Q: What does transition-state theory on r2SCAN+rVV10 give for the reaction SiH3Cl(g) → SiH2Cl* + H* (dissociative adsorption) at the two atoms of one dimer (bare Si and bare Si) on bare Si(001)-2×1 surface (2.36 nm² surface cell) (remark: this method missed its lab check on barriers)?
A: The log10 of the rate of crossing the barrier in s⁻¹ (from the gas at 1 Torr, per free site, 400 °C) is 4.0, the log10 of the rate of crossing the barrier in s⁻¹ (from the gas at 1 Torr, per free site, 600 °C) is 3.5, the log10 of the rate of crossing the barrier in s⁻¹ (from the gas at 1 Torr, per free site, 800 °C) is 3.3, the log10 of the rate of crossing the barrier in s⁻¹ (from the gas at 1 Torr, per free site, 1000 °C) is 3.1, the log10 of the rate constant of crossing the barrier in s⁻¹ (from the adsorbed state, 400 °C) is 11.5 and the log10 of the rate constant of crossing the barrier in s⁻¹ (from the adsorbed state, 600 °C) is 11.7.

Q: What does transition-state theory on HSE06-D3(BJ)//r2SCAN+rVV10 give for the reaction O-H* + HfCl4 → O-HfCl3* + HCl (first ligand exchange) on dried amorphous SiO2, with strained, exposed Si and 1.4 free OH per nm² (1.45 nm² surface cell) (remark: r2SCAN+rVV10 missed its lab check on barriers; a higher saddle may lie on the way; a lower path may exist; one patch of a glass that a learned potential made)?
A: The log10 of the rate of crossing the barrier in s⁻¹ (from the gas at 1 Torr, per free site, 400 °C) is 4.2, the log10 of the rate constant of crossing the barrier in s⁻¹ (from the adsorbed state, 100 °C) is 1.8, the log10 of the rate constant of crossing the barrier in s⁻¹ (from the adsorbed state, 200 °C) is 4.1, the log10 of the rate constant of crossing the barrier in s⁻¹ (from the adsorbed state, 300 °C) is 5.6 and the log10 of the rate constant of crossing the barrier in s⁻¹ (from the adsorbed state, 400 °C) is 6.6.